Computed values

crystal; space group; system; method; remark; result; lab value
CaZrN2; R-3m; at 1.5 GPa; r2SCAN+rVV10; -; calculated band gap 0.8 eV; -
Ag2LiAsSe4; I-4; -; HSE06; -; heat of formation -0.4 eV/atom; -
YScZn2; P4/mmm; -; HSEsol; -; "density of states N(E) averaged over approximately E_F ± 0.2 eV 0.569 states/eV per atom; average v_F 4.576 10⁵ m/s"; -
Sr3Sc2O6; I4/mmm; -; LDA; -; direction-averaged hole mass m_h (harmonic mean) 1.262 mₑ; -
selenium(VI) oxide; P2_1/c; -; r2SCAN+D3(BJ); -; calculated band gap 3.3 eV; -
NbRuNiAl; I-4m2; -; MVS; -; "density of states N(E) averaged over approximately E_F ± 0.2 eV 0.674 states/eV per atom; average v_F 2.385 10⁵ m/s"; -
Cs2Cd2SPo2; C2/m; -; PET-MAD-S 1.6 (machine-learned potential); -; volume 39 Å³ per atom; -
CaAuP; Cmcm; -; PET-OMat-S (machine-learned potential); -; highest zone-center phonon frequency of the computed cell 313.9 1/cm; -
GeSi5; Imm2; -; PBEsol; -; volume 20 Å³ per atom; -
AlBiSbInO6; R3; at 2 GPa; r2SCAN; without LO-TO splitting; highest Γ-point phonon frequency 723 1/cm; -
KAlBiH; P3m1; -; r2SCANh; -; calculated band gap 1.6 eV; -
SnGeSi4; P3m1; -; rMS-RPBEl; -; density of states N(E) averaged over approximately E_F ± 0.4 eV 0.072 states/eV per atom; -
ScInS3; P2_1/m; -; HSE06+D3; -; volume 25 Å³ per atom; -
Sr2SbSnAs; P2_1/m; -; PBEsol; -; Debye characteristic temperature from elastic data 166.6 K; -
TiAl; P-6m2; -; r2SCAN; -; calculated band gap 0.0 eV; TiAl (phase not stated): band gap 0 eV (metallic, no gap)
Cs2HgGeSe4; I-42m; -; r2SCAN; -; volume 33 Å³ per atom; -
LiZrCu4; F-43m; -; r2SCAN; -; "unit-cell edge length a 6.916 Å; density ρ 7.076 g/cm^3; mean distance to the closest neighbouring atom 2.574 Å; shortest bond length from Cu to its first coordination sphere 2.427 Å; d_max from Cu to its first coordination shell 2.463 Å"; -
In2AuAlSb2P2; P1; -; r2SCAN+rVV10; -; direction-averaged hole mass m_h (harmonic mean) 0.467 mₑ; -
La2Ir; P-3m1; -; r2SCAN; -; heat of formation -0.7 eV/atom; -
Hf6Al3CN2; C2/m; -; r2SCAN-L; doubtful: it includes the strain energy of another functional's geometry; heat of formation -1.0 eV/atom; -
CdB; R-3m; on the lattice of MgB; WC; -; "density of states N(E) averaged over approximately E_F ± 0.2 eV 0.253 states/eV per atom; average v_F 9.715 10⁵ m/s"; -
HfSi5Mo2Ru4; I4/mmm; -; r2SCAN; -; density of states N(E) averaged over approximately E_F ± 0.4 eV 0.481 states/eV per atom; -
SnMo3S6Te2; P3m1; -; BEEF-vdW; -; volume 22 Å³ per atom; -
B2 PdAl; -; +1.2% biaxial strain in the (001) plane; SG4; doubtful: the k-mesh, or the interpolation on it, may be too coarse; "strain energy E_s 0.804 meV/atom; mean in-plane stress σ_∥ (positive = tensile) 1.153 GPa"; -